First-principles data

Task: estimate the HSE06 on r2SCAN geometries result for an O atom (bonded to 3 In and 1 Ga; to 2 In and 1 Ga without the defect; 2.62 Å from the defect) at an O vacancy holding two H (charge +2; as one H on metal and a hydroxyl; the missing O was bonded to 3 In and 1 Zn; nearest metals In at 2.0 Å, In at 2.3 Å, In at 2.4 Å, Zn at 2.4 Å and Zn at 3.0 Å) in amorphous InGaZnO₄ (a-InGaZnO₄) (remark: such values missed their lab check; a learned potential made the glass).
Answer: ¹⁷O quadrupolar coupling constant C_Q 2.62 MHz

Task: estimate the r2SCAN on HSE06 geometries result for the vacancy–La complex (V_O–La_Hf) in monoclinic hafnium oxide (space group P2₁/c) (charge -2, spin 1/2, on the O site with 3 Hf at a mean 2.08 Å, about C1 symmetry, nucleus: O with 3 Hf at 2.05 to 2.10 Å, 3.7 Å from the atom with the most spin) (remark: in a test radical the isotropic part was over 25% off the all-electron value).
Answer: ¹⁷O Fermi contact term -23.7 MHz and axial component of the ¹⁷O hyperfine tensor, (A∥ − A_iso)/2 -4.29 MHz

Task: estimate the r2SCAN on r2SCAN+rVV10 geometries result for a C atom (in C10H9Ru; bonded to 2 C and Ru, and to 3 Ru of the surface) of the adsorbed product of the step RuCp2 → C10H9Ru* + H* (RuCp2 dissociates at a C-H bond of a ring) on bare Ru(0001) (coverage 0.99 per nm²) (remark: the product may have lower forms).
Answer: Q_Bader of C (ground state) -0.35 e, QTAIM charge of C in the presence of the core hole, including the hole's charge -1.02 e and adsorbate's uptake of Bader electrons in response to core ionisation (overstates the charge transfer) 0.81

Task: estimate the HSE06-D3(BJ)//r2SCAN+rVV10 result for the ligand transfer F* + Hhfac → hfac* + HF, which hands hfac to a top Si atom (originally bonded to 3 O and 1 F) on α-cristobalite SiO₂(101) with an F coverage of 4.9 nm⁻² (A = 1.63 nm² per surface cell) (remark: not checked against measurements).
Answer: pre-reaction adsorption energy, negative for a bound state -0.43 eV, energy of the separated products relative to the separated reactants 0.80 eV, final-state energy before desorption, relative to the separated reactants 0.80 eV, reaction energy of the product desorption step 0.00 eV and ΔEr between separated reactants and separated products, surface in its lowest-lying structure found 0.62 eV

Task: estimate the r2SCAN on HSE06 geometries result for a substitutional Co atom (Co_Si) in silicon (charge -2, spin 3/2, about Td symmetry, nucleus: Si with 1 Co at 2.31 Å and 3 Si at 2.34 to 2.35 Å, 2.31 Å from the atom with the most spin, mean of 4 alike) (remark: sensitive to the k-mesh).
Answer: spin density integrated over the atom's Voronoi cell 0.098 electrons